Simulation summary

CoPt3O6 [Cmmm], P = 4 GPa by HSE06 (remark: not the ground state; without LO-TO splitting) => ω_max(Γ) 792 cm⁻¹
Zr2S [P63/mmc] by PET-OMat-S (machine-learned potential) (remark: without LO-TO splitting) => ω_max(Γ) 314 cm⁻¹